Calculations on adsorbed NH3 on Ru(0001) with preadsorbed CH3 at 6.9 per nm² (in-plane cell area 1.02 nm²) with optB88-vdW//rev-vdW-DF2 (remark: the same calculation in rev-vdW-DF2 missed its lab check on clean surfaces) yield a ΔE_ads (negative for stable adsorption) of -0.86 eV and a shift in adsorption energy vs. the clean surface (positive if weaker) of 0.31 eV.
Calculations on Mo(CO)6 on rutile TiO2(110) with a fluorinated surface of 5.2 terminal and 5.2 bridging F per nm² (non-dissociative adsorption, θ = 0.87 nm⁻²) with rev-vdW-DF2//r2SCAN+rVV10 (remark: not checked against measurements; the gap nearly closes, so it's sensitive to the cell and method; depends on the slab's thickness; the surface is metastable, as it has a lower form) yield a binding energy to the surface (negative if bound) of -0.37 eV.
Calculations on SiH2I2 adsorbed on Si-terminated tetragonal WSi2(112) precovered with 6.4 CH per nm² (1.24 nm² cell) with r2SCAN+rVV10//rev-vdW-DF2 (remark: the same calculation in rev-vdW-DF2 missed its lab check on clean surfaces; the surface itself rearranges) yield a ΔE_ads (negative for stable adsorption) of -0.62 eV and a shift in adsorption energy vs. the clean surface (positive if weaker) of 0.04 eV.
With optB88-vdW//rev-vdW-DF2, we obtain for Si3H8 adsorbed on Si-terminated tetragonal MoSi2(112) precovered with 3.6 (Cp) per nm² (in-plane cell area 1.65 nm²) (remark: the same calculation in rev-vdW-DF2 missed its lab check on clean surfaces; the search may have missed a lower arrangement of the layer) a ΔE_ads (negative for stable adsorption) of -0.57 eV.
With rev-vdW-DF2, we obtain for SiI3CH3 on the Si-terminated (110) surface of Mo5Si3 (remark: this method missed its lab check) a ΔE_ads (negative for stable adsorption) of -0.86 eV and a formation energy ΔEf with respect to gaseous CH4, SiH4, HI and H2 of -2.81 eV.
With HSE06-D3//r2SCAN+rVV10, we obtain for Ta(NtBu)(NEt2)3 adsorbed on fluorinated bixbyite Y2O3(111), with 3.1 bridging F per nm² (coverage 0.52 per nm², intact) (remark: not checked against measurements; a bond of the surface opens) a binding energy to the surface (negative if bound) of -2.13 eV.
Calculations on AlH(CH3)2 on Al/Co-terminated CoAl(110) with 6.6 preadsorbed CH3 per nm² (in-plane cell area 0.91 nm²) with rev-vdW-DF2 (remark: this method missed its lab check on clean surfaces; the layer rearranges into a higher form than its reference, and a lower one may exist) yield a ΔE_ads (negative for stable adsorption) of -1.76 eV.
Calculations on acetic acid adsorbed on α-quartz SiO2(10-10) with 7.6 vicinal silanols per nm² (non-dissociative adsorption, θ = 0.76 nm⁻²) with HSE06-D3//r2SCAN+rVV10 (remark: the same calculation in r2SCAN+rVV10 missed its lab check) yield a binding energy to the surface (negative if bound) of -0.79 eV.
With rev-vdW-DF2//r2SCAN+rVV10, we obtain for ZrCp(NMe2)3 adsorbed on hydroxylated rutile SnO2(110), with 4.7 terminal OH and 4.7 bridging OH per nm² (non-dissociative adsorption, θ = 0.78 nm⁻²) (remark: not checked against measurements; the gap nearly closes, so it's sensitive to the cell and method; depends on the slab's thickness; at best metastable, as a reacted form is lower in r2SCAN+rVV10) a binding energy to the surface (negative if bound) of -0.86 eV.
With optB88-vdW//rev-vdW-DF2, we obtain for adsorbed CH3CH2I on Mo(110) with preadsorbed CH2CHCHCH2 at 1.8 per nm² (in-plane cell area 1.12 nm²) (remark: the same calculation in rev-vdW-DF2 missed its lab check on clean surfaces; the layer has a lower arrangement that the search missed) a ΔE_ads (negative for stable adsorption) of -1.25 eV and a shift in adsorption energy vs. the clean surface (positive if weaker) of 0.15 eV.
Calculations on Sn(NMe2)4 adsorbed on GaN(0001), with NH2 on three in four of the top Ga atoms and NH3 on the rest (non-dissociative adsorption, θ = 0.95 nm⁻²) with HSE06-D3//r2SCAN+rVV10 (remark: not checked against measurements; the slab has an unscreened polarization field) yield a binding energy to the surface (negative if bound) of -0.73 eV.
With RPBE-D3//r2SCAN+rVV10, we obtain for adsorbed Cl2 on a hydroxylated monoclinic HfO2(-111) slab with 2.3 terminal OH, 2.3 bridging OH and 2.3 H2O per square nanometre (non-dissociative adsorption, θ = 0.76 nm⁻²) (remark: not checked against measurements) a binding energy to the surface (negative if bound) of -0.53 eV.
With optB88-vdW//rev-vdW-DF2, we obtain for Al(N(CH3)2)3 adsorbed on Al-terminated RuAl(100) precovered with 16.1 O per nm² (in-plane cell area 1.61 nm²) (remark: the same calculation in rev-vdW-DF2 missed its lab check on clean surfaces; the surface itself rearranges; the layer rearranges into a lower form than its reference; may include a further rebuilding of the surface) a ΔE_ads (negative for stable adsorption) of -3.68 eV and a shift in adsorption energy vs. the clean surface (positive if weaker) of -0.63 eV.
Calculations on Cu(dmap)2 adsorbed on Al-terminated θ-CuAl2(001) precovered with 2.7 CH3CH(CH2)CH3 per nm² (1.83 nm² cell, dmap: 1-dimethylamino-2-propoxide) with rev-vdW-DF2 (remark: this method missed its lab check on clean surfaces; the surface itself rearranges; the layer rearranges into a higher form than its reference, and a lower one may exist; the search may have missed a lower arrangement of the layer) yield a ΔE_ads (negative for stable adsorption) of -4.07 eV.
Calculations on I adatom on Ir(111) already carrying 7.8 Cl atoms/nm² (in-plane cell area 1.03 nm²) with RPBE//rev-vdW-DF2 (remark: the same calculation in rev-vdW-DF2 missed its lab check on clean surfaces; the layer rearranges into a higher form than its reference, and a lower one may exist; the search may have missed a lower arrangement of the layer) yield a ΔE_ads (negative for stable adsorption) of -1.12 eV and a shift in adsorption energy vs. the clean surface (positive if weaker) of 1.25 eV.
With r2SCAN+rVV10, we obtain for MoO2Cl2 on the fluorinated hexagonal La2O3(0001) surface (F coverage 15.0 per nm²) (non-dissociative adsorption, θ = 0.83 nm⁻²) (remark: not checked against measurements; one of several forms of this termination; the surface is metastable, as it has a lower form) a binding energy to the surface (negative if bound) of -1.10 eV.